Calculations on an In atom (bonded to 6 O at 2.07 to 2.48 Å) in a-InGaZnO4 at a low density of 5.53 g/cm³ (defect-free, quenched sample 8) with DFT (r2SCAN) (remark: such values missed their lab check, which had only other elements; a learned potential made the glass) yield a ¹¹⁵In quadrupole coupling C_Q (eQV_zz/h) of -311 MHz and a quadrupolar asymmetry parameter η_Q of 0.58.